Relaxed structures from a DFT study of Cr at the coincidence interface of Cu(111) with N-terminated WC-type TaN(0001)

They can include metastable forms and reference structures, such as a clean host or a free molecule. Learned potentials proposed many of the starting structures, and made any amorphous part.

A slab (CrCu83N36Ta27, net moment 0.5 μB), relaxed in r2SCAN with the first 30 atoms held:
147
Lattice="7.5849 4.3791 0 -7.5849 4.3791 0 0 0 35.15" pbc="T T F"
Ta 0.838 1.462 13.418
Ta -1.683 2.925 13.418
Ta 3.374 2.925 13.418
Ta -4.218 4.389 13.418
Ta 0.839 4.39 13.418
Ta 5.895 4.39 13.418
Ta -1.69 5.841 13.418
Ta 3.366 5.841 13.418
Ta 0.846 7.304 13.418
N -3.373 2.926 14.565
N 1.684 2.925 14.565
N -0.845 7.305 14.565
N -0.845 1.466 14.683
N -5.901 4.385 14.675
N -0.845 4.385 14.675
N 4.212 4.385 14.675
N -3.373 5.845 14.683
N 1.684 5.845 14.683
Cu 0.448 0.782 16.236
Cu -0.899 2.927 16.236
Cu 4.157 2.927 16.236
Cu -4.612 5.067 16.236
Cu 0.445 5.067 16.236
Cu 5.502 5.067 16.236
Cu -2.08 5.161 16.236
Cu 2.977 5.161 16.236
Cu 1.629 7.306 16.236
Cu -3.373 2.926 16.441
Cu 1.684 2.925 16.441
Cu -0.845 7.305 16.441
Cr 2.526 1.466 5.472
N 1.724 2.856 6.39
N -5.861 4.455 6.39
N -3.454 5.845 6.39
N -0.831 1.466 6.485
N -3.38 2.938 6.485
N -0.859 4.362 6.455
N 4.205 4.374 6.485
N 1.711 5.845 6.455
N -0.859 7.33 6.455
Ta -1.681 2.938 7.49
Ta 5.904 4.373 7.489
Ta -1.66 5.845 7.55
Ta 3.355 5.845 7.49
Ta 0.827 7.281 7.55
Ta 0.807 1.466 7.63
Ta 3.386 2.955 7.63
Ta -4.199 4.357 7.63
Ta 0.827 4.409 7.55
N -0.839 1.466 9.116
N -3.376 2.93 9.117
N 1.682 2.928 9.091
N -5.903 4.383 9.09
N -0.838 4.398 9.102
N 4.209 4.381 9.116
N -3.37 5.845 9.09
N 1.67 5.845 9.102
N -0.838 7.293 9.102
Ta 0.84 1.466 10.518
Ta -1.687 2.927 10.503
Ta 3.369 2.927 10.518
Ta -4.215 4.384 10.518
Ta 0.84 4.387 10.504
Ta 5.898 4.385 10.503
Ta -1.686 5.845 10.504
Ta 3.368 5.845 10.503
Ta 0.839 7.303 10.504
N -0.849 1.466 11.93
N -3.371 2.923 11.924
N 1.683 2.926 11.929
N -5.902 4.385 11.934
N -0.846 4.384 11.927
N 4.213 4.388 11.929
N -3.372 5.845 11.935
N 1.685 5.845 11.928
N -0.846 7.306 11.922
Cu -5.903 4.385 18.299
Cu -0.846 4.384 18.298
Cu 4.211 4.385 18.297
Cu -2.103 2.175 18.365
Cu 0.398 2.2 18.366
Cu 2.953 2.175 18.366
Cu -3.359 4.401 18.366
Cu 1.698 4.401 18.364
Cu 6.754 4.4 18.365
Cu -2.131 6.579 18.366
Cu 0.424 6.554 18.365
Cu 2.926 6.58 18.365
Cu -0.845 1.465 20.434
Cu 1.681 1.458 20.414
Cu -4.642 3.662 20.414
Cu -2.102 3.656 20.412
Cu 0.416 3.66 20.411
Cu 2.954 3.657 20.412
Cu 5.47 3.661 20.411
Cu -3.375 5.845 20.438
Cu -0.849 5.836 20.411
Cu 1.682 5.846 20.434
Cu 4.208 5.839 20.411
Cu 0.425 8.035 20.411
Cu 0.422 0.734 22.488
Cu -3.371 2.927 22.476
Cu -0.841 2.927 22.483
Cu 1.686 2.926 22.476
Cu 4.211 2.928 22.488
Cu -4.638 5.115 22.494
Cu -2.109 5.114 22.488
Cu 0.418 5.115 22.484
Cu 2.949 5.118 22.483
Cu 5.475 5.115 22.484
Cu -0.847 7.303 22.47
Cu 1.683 7.31 22.488
Cu -2.104 2.199 24.544
Cu 0.43 2.194 24.548
Cu -0.841 4.383 24.546
Cu 1.689 4.388 24.544
Cu 4.211 4.39 24.546
Cu 6.742 4.382 24.543
Cu -2.112 6.574 24.548
Cu 0.417 6.578 24.543
Cu 2.951 6.586 24.548
Cu 2.949 2.196 24.559
Cu -5.896 4.389 24.561
Cu -3.372 4.387 24.559
Cu -0.839 1.469 26.594
Cu 1.707 1.456 26.646
Cu 2.95 3.648 26.606
Cu -4.634 3.682 26.646
Cu -2.115 3.662 26.606
Cu 0.422 3.654 26.596
Cu 5.478 3.655 26.595
Cu -3.389 5.836 26.642
Cu -0.845 5.848 26.595
Cu 1.688 5.85 26.594
Cu 4.212 5.849 26.596
Cu 0.431 8.042 26.605
Cu 0.396 0.736 28.616
Cu -3.358 2.907 28.619
Cu -0.841 2.926 28.645
Cu 1.674 2.949 28.619
Cu 4.224 2.949 28.616
Cu -2.084 5.115 28.615
Cu 2.949 5.12 28.645
Cu -0.846 7.304 28.642
Cu 1.671 7.286 28.616
Cu 0.421 5.116 28.65
Cu 5.477 5.117 28.65
